Simulation summary

Crystal	Symmetry	Case	Functional	Remark	Result	expt.
InGaAlP₃	C222₁, no. 20	-	DFT-PBEsol	-	volume per atom 21.9 Å^3/atom	-
cadmium metagermanate (CdGeO₃)	R-3c, no. 167	biaxially strained by +2% in the (0001) plane	DFT-PBEsol	-	out-of-plane strain normal to (0001) -1.329 %	-
NaAgZnO₂	I4mm, no. 107	at 7.5 gigapascals	DFT-PBE	-	electronic DOS in a window of about ±0.2 eV centered on the Fermi energy 0.108 states/eV per atom	-
silica (SiO₂)	Fd-3m, no. 227	+1% biaxial (111) strain at constant perpendicular cell length	non-SCC DFTB (tight binding)	-	softest optical mode frequency at q = 0 (negative if unstable) -56.98 cm-1	-
indium(III) telluride (In₂Te₃)	-	freestanding sheet, ε_biax = -2% in plane	DFT-PBEsol	doubtful	strain energy per atom 8.123 meV/atom	-
HfZrTi₂NbN₅	Imm2, no. 44	-1% [010] uniaxial strain	PET-OMAD-S (machine-learned potential)	-	strain energy per atom 1.779 meV/atom; tension-positive uniaxial stress -5.598 GPa	-
Pb₂BiTaO₆	Pmm2, no. 25	-	r2SCAN+rVV10	-	formation energy from the elements -1.90 eV/atom	-
Ba2ZrTiO6	P4/mmm	-0.75% biaxial strain in the (001) plane	DFT-PBE	-	strain energy per atom 1.809 meV/atom; average in-plane stress (tensile positive) -2.534 GPa	-
Ga₂AlNAs₂	I-4m2, no. 119	-	PBEsol+D3(BJ)	-	volume per atom 18.2 Å^3/atom	-
Ir₂Au₂Ga₃Al₃	Pm, no. 6	+0.8% [001] uniaxial strain	DFT (LDA)	-	electronic DOS in a window of about ±0.2 eV centered on the Fermi energy 0.215 states/eV per atom; strain energy per atom 0.513 meV/atom; tension-positive uniaxial stress 1.298 GPa	-
hexagonal tungsten disilicide	P6₂22, no. 180	-	hybrid DFT (HSE06)	-	calculated electronic band gap 0.49 eV	WSi2 (hexagonal, P6222): band gap = 0.4 eV (film, from temperature dependence of resistivity, resistivity versus temperature)
CaCoSi₂O₆	C2/c, no. 15	-	DFT-PBEsol	-	net magnetization 0.30 μB per atom	-
lithium hexafluoroarsenate (LiAsF₆)	R-3, no. 148	-	DFT-PBEsol	-	static dielectric constant ε0 5.4	-
ScGaN₂O₈	P-4, no. 81	-	DFT-PBEsol	-	mass density 3.121 g/cm3; ⟨dNN⟩ 1.465 Å; a-axis length 4.683 Å; unit-cell parameter c 6.566 Å; average N-site bond length (4 nearest neighbors) 1.373 Å	-
WC2	P63/mmc	-	DFT-PBE	doubtful: it includes the strain energy of another functional's geometry	formation energy from the elements 1.16 eV/atom	-
Zn₂InAl₃O₈	Cm, no. 8	-4.5% biaxial (010) strain at constant perpendicular cell length	DFT-PBE	-	electron effective mass 0.32 m₀	-
Li₂TaNbO₆	R-3, no. 148	biaxially strained by +4.5% in the (0001) plane	DFT-PBEsol	-	strain energy per atom 29.10 meV/atom; average in-plane stress (tensile positive) 9.483 GPa	-
Ge2SiN4	Cc	-4.5% biaxial strain in the (010) plane	LAK	-	electron effective mass 0.35 m₀	-
SrPbGeO₄	P2₁2₁2₁, no. 19	biaxially strained by +0.75% in the (010) plane	DFT-PBE	-	strain energy per atom 0.553 meV/atom; average in-plane stress (tensile positive) 0.948 GPa	-
magnesium telluride (MgTe)	F-43m, no. 216	-	AM05	-	calculated Eg (direct) 2.406 eV	band gap = 3.4 eV (zincblende, direct, low temperature)
GeSSe	-	freestanding sheet	PBE+D3(BJ)	doubtful	ionisation energy 5.93 eV	-
titanium orthosilicate (TiSiO₄)	P2₁/c, no. 14	-	DFT (r2SCAN)	-	hole effective mass (harmonic mean over directions) 1.714 m₀	-
K2NiF4-type calcium orthogermanate	I4/mmm, no. 139	-	DFT-PBEsol	-	formation energy from the elements -2.56 eV/atom	-
Ge₂Ga₂Se₅	P-3m1, no. 164	-	DFT (LDA)	-	formation energy from the elements -0.38 eV/atom	-